1. Pd2Si (P-62m), Cu dissolved, chemical-potential range limited by precipitation of the pure elements or by vacancies forming spontaneously, without other compounds as competing phases: optB86b-vdW on r2SCAN geometries (remark: the same calculation in r2SCAN missed its lab check) equilibrium activation energy of diffusion by Pd vacancies, from its most stable site (Pd-rich) 3.69 eV, equilibrium activation energy of diffusion by Pd vacancies, from its most stable site (Si-rich) 1.46 eV